formula & space group & method & result \\
\hline
monoclinic In3Mg2Zn & Cm, monoclinic & r2SCAN & Zn 3d partial density of states at the Fermi level per eV per Zn atom 0.008; In 5s partial density of states at the Fermi level per eV per In atom 0.097; In 5p partial density of states at the Fermi level per eV per In atom 0.40 \\
rhombohedral MgNi2O6W & R3, rhombohedral & r²SCAN+U & mean Bader charge on magnesium atoms 1.77 e; mean Bader charge on nickel atoms 1.33 e; mean Bader charge on tungsten atoms 3.21 e; mean Bader charge on oxygen atoms -1.28 e \\
LaAuIn6 & P4/mmm & r2SCAN & avg. Bader vol. (La) 27.9 Å^3; avg. Bader vol. (Au) 26.1 Å^3; avg. Bader vol. (In) 25.9 Å^3 \\
monoclinic C8H17N3O4S2 & P2_1, monoclinic & r²SCAN+rVV10 & minimum carbon–hydrogen bond distance d_min 1.08 Å; minimum carbon–nitrogen bond distance d_min 1.33 Å; minimum oxygen–sulfur bond distance d_min 1.45 Å; minimum nitrogen–sulfur bond distance d_min 1.60 Å \\